amorphous Ga2O3, O atom (bonded to 3 Ga at 1.85 to 1.92 Å) (the lower in coupling of 2 such), non-defective cell, melt-quench realization 4 by LAK on r2SCAN geometries (remark: such values missed their lab check; a learned potential made the glass) => ¹⁷O quadrupole coupling C_Q (eQV_zz/h) 5.42 MHz
a-InGaO (In:Ga = 2:1), O atom (bonded to 2 In and 1 Ga; 2.98 Å from the defect) at an O vacancy holding one H (charge +1; as H on metal; the missing O was bonded to 2 In and 1 Ga; nearest metals In at 1.9 Å, In at 2.1 Å, Ga at 2.6 Å, Ga at 3.1 Å and Ga at 3.3 Å) by HSE06 on r2SCAN geometries (remark: such values missed their lab check; a learned potential made the glass) => ¹⁷O quadrupole coupling C_Q (eQV_zz/h) 5.13 MHz
amorphous multicomponent oxide with In, Ga and Zn cations in a mole ratio of 5:1:6, O atom (bonded to 2 In and 2 Zn; 2.82 Å from the defect) at an O vacancy holding one H (charge +1; as H on metal; the missing O was bonded to 1 In, 1 Ga and 2 Zn; nearest metals Ga at 1.8 Å, Zn at 2.0 Å, In at 2.1 Å, Zn at 2.7 Å and Zn at 3.0 Å) by r2SCAN (remark: such values missed their lab check; a learned potential made the glass) => ¹⁷O quadrupole coupling C_Q (eQV_zz/h) 2.54 MHz, asymmetry ηQ of the quadrupole coupling tensor 0.52
a-InZnO (In:Zn = 1:3), O atom (bonded to 4 Zn; 3.42 Å from the defect) at interstitial H (charge -1; as H on metal; nearest metals Zn at 1.6 Å, Zn at 1.9 Å, In at 2.7 Å, Zn at 2.9 Å and Zn at 2.9 Å) by LAK on r2SCAN geometries (remark: such values missed their lab check; a learned potential made the glass; usually not the lowest form at this charge; includes a lasting rearrangement of the glass) => ¹⁷O quadrupole coupling C_Q (eQV_zz/h) 1.49 MHz
amorphous InGaZnO4, O atom (bonded to 1 In and 3 Zn; 3.75 Å from the defect) at an O vacancy holding two H (charge +2; as one H on metal and a hydroxyl; the missing O was bonded to 1 Ga and 3 Zn; nearest metals Zn at 1.8 Å, Zn at 1.9 Å, Zn at 2.7 Å, Ga at 3.1 Å and In at 3.4 Å) by r2SCAN (remark: such values missed their lab check; a learned potential made the glass) => ¹⁷O quadrupole coupling C_Q (eQV_zz/h) 2.75 MHz, asymmetry ηQ of the quadrupole coupling tensor 0.25
a-InZnO (In:Zn = 1:1), O atom (bonded to 3 In; 2.98 Å from the defect) at an O vacancy (charge 0; the missing O was bonded to 1 In and 3 Zn; nearest metals Zn at 1.5 Å, Zn at 1.7 Å, Zn at 1.7 Å, Zn at 2.7 Å and In at 3.0 Å) by LAK on r2SCAN geometries (remark: such values missed their lab check; a learned potential made the glass; it may ionize in a larger cell; includes a lasting rearrangement of the glass) => ¹⁷O quadrupole coupling C_Q (eQV_zz/h) 3.92 MHz
amorphous multicomponent oxide with In, Ga and Zn cations in a mole ratio of 10:1:1, O atom (bonded to 2 In and 1 Zn; 3.39 Å from the defect) at an O vacancy (charge 0; the missing O was bonded to 2 In and 1 Ga; nearest metals In at 1.7 Å, In at 1.8 Å, Ga at 2.2 Å, In at 3.6 Å and Zn at 3.8 Å) by r2SCAN (remark: such values missed their lab check; a learned potential made the glass; it may ionize in a larger cell) => ¹⁷O quadrupole coupling C_Q (eQV_zz/h) 5.46 MHz, asymmetry ηQ of the quadrupole coupling tensor 0.51
a-GaZnO (Ga:Zn = 2:1), O atom (bonded to 2 Ga and 2 Zn; 3.84 Å from the defect) at an O vacancy holding two H (charge +2; as one H on metal and a hydroxyl; the missing O was bonded to 3 Ga; nearest metals Ga at 1.6 Å, Ga at 2.0 Å, Ga at 2.3 Å, Zn at 3.1 Å and Ga at 3.2 Å) by r2SCAN (remark: such values missed their lab check; a learned potential made the glass) => ¹⁷O quadrupole coupling C_Q (eQV_zz/h) -2.34 MHz, asymmetry ηQ of the quadrupole coupling tensor 0.83
amorphous multicomponent oxide with In, Ga and Zn cations in a mole ratio of 5:1:3, O atom (bonded to 1 In and 3 Zn; 3.40 Å from the defect) at interstitial H (charge -1; as H on metal; nearest metals In at 1.8 Å, In at 2.1 Å, Zn at 2.3 Å, In at 3.2 Å and In at 3.3 Å) by r2SCAN (remark: such values missed their lab check; a learned potential made the glass; usually not the lowest form at this charge; includes a lasting rearrangement of the glass) => ¹⁷O quadrupole coupling C_Q (eQV_zz/h) -2.34 MHz, asymmetry ηQ of the quadrupole coupling tensor 0.80
a-GaZnO (Ga:Zn = 1:1), O atom (bonded to 2 Ga and 1 Zn; 2.84 Å from the defect) at an O vacancy holding one H (charge +1; as H on metal; the missing O was bonded to 2 Ga and 2 Zn; nearest metals Zn at 1.8 Å, Zn at 2.0 Å, Ga at 2.5 Å, Zn at 3.0 Å and Ga at 3.0 Å) by HSE06 on r2SCAN geometries (remark: such values missed their lab check; a learned potential made the glass) => ¹⁷O quadrupole coupling C_Q (eQV_zz/h) 4.83 MHz
amorphous multicomponent oxide with In, Ga and Zn cations in a mole ratio of 1:3:6, O atom (bonded to 1 In and 4 Zn; to 4 Zn without the defect; 2.93 Å from the defect) at an O vacancy (charge +2; the missing O was bonded to 2 Ga and 1 Zn; nearest metals Ga at 1.8 Å, Zn at 2.0 Å, Ga at 2.7 Å, Zn at 3.0 Å and Zn at 3.5 Å) by HSE06 on r2SCAN geometries (remark: such values missed their lab check; a learned potential made the glass; includes a lasting rearrangement of the glass) => ¹⁷O quadrupole coupling C_Q (eQV_zz/h) 2.37 MHz
amorphous multicomponent oxide with In, Ga and Zn cations in a mole ratio of 3:1:1, O atom (bonded to 2 In and 1 Zn at 1.90 to 2.15 Å), non-defective cell, melt-quench realization 4 by LAK on r2SCAN geometries (remark: such values missed their lab check; a learned potential made the glass) => ¹⁷O quadrupole coupling C_Q (eQV_zz/h) 4.33 MHz
a-InGaO (In:Ga = 1:2), O atom (of a hydroxyl; neighbours In at 2.10 Å (which has 5 O), In at 2.15 Å (6 O); H at 0.979 Å; 0.98 Å from the defect) at interstitial H (charge -1; as a hydroxyl; nearest metals Ga at 2.5 Å, In at 2.6 Å, Ga at 2.7 Å, In at 2.7 Å and In at 3.5 Å) by LAK on r2SCAN geometries (remark: such values missed their lab check; a learned potential made the glass; metals trap two of the electrons, and in HSE06 such forms are almost never as stable as charge +1; includes a lasting rearrangement of the glass) => ¹⁷O quadrupole coupling C_Q (eQV_zz/h) 6.28 MHz, asymmetry ηQ of the quadrupole coupling tensor 0.73
amorphous multicomponent oxide with In, Ga and Zn cations in a mole ratio of 2:1:1, O atom (bonded to 1 In, 1 Ga and 1 Zn; 3.07 Å from the defect) at an O vacancy (charge +2; the missing O was bonded to 2 In, 1 Ga and 1 Zn; nearest metals In at 2.1 Å, Zn at 2.4 Å, Ga at 2.4 Å, In at 2.7 Å and In at 3.5 Å) by r2SCAN (remark: such values missed their lab check; a learned potential made the glass; the structure isn't a minimum in HSE06) => ¹⁷O quadrupole coupling C_Q (eQV_zz/h) 5.16 MHz, asymmetry ηQ of the quadrupole coupling tensor 0.22
amorphous multicomponent oxide with In, Ga and Zn cations in a mole ratio of 2:1:3, O atom (bonded to 1 In, 1 Ga and 1 Zn; 2.92 Å from the defect) at an O vacancy (charge 0; the missing O was bonded to 2 In, 1 Ga and 1 Zn; nearest metals In at 1.9 Å, In at 2.2 Å, Ga at 2.4 Å, Zn at 3.0 Å and Zn at 3.4 Å) by HSE06 on r2SCAN geometries (remark: such values missed their lab check; a learned potential made the glass; includes a lasting rearrangement of the glass) => ¹⁷O quadrupole coupling C_Q (eQV_zz/h) 4.70 MHz
a-GaZnO (Ga:Zn = 1:2), O atom (bonded to 4 Zn; 3.72 Å from the defect) at an O vacancy holding one H (charge -1; as H on metal; the missing O was bonded to 1 Ga and 3 Zn; nearest metals Zn at 1.5 Å, Zn at 1.6 Å, Zn at 1.8 Å, Zn at 2.0 Å and Zn at 3.3 Å) by HSE06 on r2SCAN geometries (remark: such values missed their lab check; a learned potential made the glass; metals trap two of the electrons, and in HSE06 such forms are almost never as stable as charge +1) => ¹⁷O quadrupole coupling C_Q (eQV_zz/h) -2.48 MHz
amorphous multicomponent oxide with In, Ga and Zn cations in a mole ratio of 2:2:1, O atom (bonded to 2 In and 1 Ga at 1.83 to 2.11 Å), non-defective cell, melt-quench realization 8 by LAK on r2SCAN geometries (remark: such values missed their lab check; a learned potential made the glass) => ¹⁷O quadrupole coupling C_Q (eQV_zz/h) 5.68 MHz
amorphous In-Ga-Zn oxide (In:Ga:Zn = 1:3:2), O atom (bonded to 1 Ga and 2 Zn at 1.84 to 1.95 Å), defect-free, quenched sample 5 by r2SCAN with semicore states (remark: such values missed their lab check; a learned potential made the glass) => ¹⁷O quadrupole coupling C_Q (eQV_zz/h) 3.81 MHz
a-InZnO (In:Zn = 5:1), O atom (bonded to 3 In and 1 Zn; 2.97 Å from the defect) at an O vacancy (charge 0; the missing O was bonded to 4 In; nearest metals In at 2.0 Å, In at 2.1 Å, In at 2.3 Å, In at 2.4 Å and In at 3.5 Å) by r2SCAN (remark: such values missed their lab check; a learned potential made the glass; it may ionize in a larger cell) => ¹⁷O quadrupole coupling C_Q (eQV_zz/h) -2.64 MHz, asymmetry ηQ of the quadrupole coupling tensor 0.84
amorphous In2O3, O atom (bonded to 3 In; 3.64 Å from the defect) at an O vacancy holding two H (charge 0; as two H on metals; the missing O was bonded to 4 In; nearest metals In at 2.0 Å, In at 2.1 Å, In at 2.9 Å, In at 3.2 Å and In at 3.6 Å) by LAK on r2SCAN geometries (remark: such values missed their lab check; a learned potential made the glass; the structure isn't a minimum in HSE06) => ¹⁷O quadrupole coupling C_Q (eQV_zz/h) 4.77 MHz
amorphous multicomponent oxide with In, Ga and Zn cations in a mole ratio of 4:1:1, O atom (bonded to 2 In, 1 Ga and 1 Zn at 2.00 to 2.30 Å), non-defective cell, melt-quench realization 3 by r2SCAN with semicore states (remark: such values missed their lab check; a learned potential made the glass) => ¹⁷O quadrupole coupling C_Q (eQV_zz/h) 1.67 MHz
amorphous In-Ga oxide (In:Ga = 3:1), O atom (bonded to 2 In and 1 Ga; 3.13 Å from the defect) at an O vacancy (charge +2; the missing O was bonded to 2 In and 1 Ga; nearest metals In at 2.1 Å, Ga at 2.4 Å, In at 2.8 Å, In at 3.1 Å and In at 3.5 Å) by HSE06 on r2SCAN geometries (remark: such values missed their lab check; a learned potential made the glass; includes a lasting rearrangement of the glass) => ¹⁷O quadrupole coupling C_Q (eQV_zz/h) 4.66 MHz
amorphous multicomponent oxide with In, Ga and Zn cations in a mole ratio of 3:1:2, O atom (bonded to 2 In, 1 Ga and 1 Zn; 2.66 Å from the defect) at interstitial H (charge +1; as a hydroxyl; nearest metals Ga at 2.4 Å, In at 2.6 Å, In at 2.6 Å, Zn at 2.7 Å and In at 2.8 Å) by LAK on r2SCAN geometries (remark: such values missed their lab check; a learned potential made the glass) => ¹⁷O quadrupole coupling C_Q (eQV_zz/h) -2.12 MHz
amorphous multicomponent oxide with In, Ga and Zn cations in a mole ratio of 4:2:3, O atom (bonded to 1 In, 1 Ga and 2 Zn at 1.88 to 2.18 Å), non-defective cell, melt-quench realization 5 by LAK on r2SCAN geometries (remark: such values missed their lab check; a learned potential made the glass) => ¹⁷O quadrupole coupling C_Q (eQV_zz/h) -2.74 MHz
amorphous In-Ga-Zn oxide (In:Ga:Zn = 2:3:1), O atom (bonded to 1 In, 2 Ga and 1 Zn; 2.72 Å from the defect) at an O vacancy holding one H (charge -1; as H on metal; the missing O was bonded to 1 In and 2 Ga; nearest metals Ga at 1.6 Å, Ga at 2.2 Å, In at 2.5 Å, Ga at 2.7 Å and Ga at 3.5 Å) by LAK on r2SCAN geometries (remark: such values missed their lab check; a learned potential made the glass; it may ionize in a larger cell; metals trap two of the electrons, and in HSE06 such forms are almost never as stable as charge +1) => ¹⁷O quadrupole coupling C_Q (eQV_zz/h) 3.68 MHz